With r²SCAN ΔSCF, we obtain for a Zn atom (neighbours O at 1.90, 1.94 and 2.14 Å; H at 1.62 Å; nearest metal Ga at 3.05 Å; 1.62 Å from the defect) at interstitial H (charge -1; as H on metal; nearest metals Zn at 1.6 Å, In at 1.9 Å, Zn at 2.5 Å, Ga at 3.5 Å and Ga at 3.5 Å) in a-InGaZnO₄ (remark: not checked against measurements; a learned potential made the glass; usually not the lowest form at this charge; without the cell's charged background, about 0.2 eV higher per unit of positive charge) a Zn 2p core-level binding energy shift relative to the Zn average in the defect-free film of -0.03 eV.

With LAK ΔSCF on r²SCAN geometries, we obtain for the metal atom (of those within 4 Å) whose 1s level changes most at an O vacancy (charge +2) in a-InGaZnO (In:Ga:Zn = 5:1:3) (remark: not checked against measurements; a learned potential made the glass; without the cell's charged background, about 0.2 eV higher per unit of positive charge; most sites include a lasting rearrangement of the glass) a mean Zn 2p core-level binding-energy shift over 13 Zn sites (relative to the Zn mean in the defect-free film) of 0.45 eV, a ΔEB(Zn 2p) relative to the Zn average in the defect-free film (minimum of 13 Zn sites) of -0.63 eV, a Zn 2p core-level shift (CLS) from the mean Zn 2p BE of the defect-free film, maximum across the 13 sites that are Zn of 1.22 eV, a site-averaged Zn 2p CLS in 3-fold oxygen coordination (6 sites, site BE minus mean Zn BE in the defect-free film) of 0.89 eV and a site-averaged Zn 2p CLS in 4-fold oxygen coordination (6 sites, site BE minus mean Zn BE in the defect-free film) of 0.09 eV.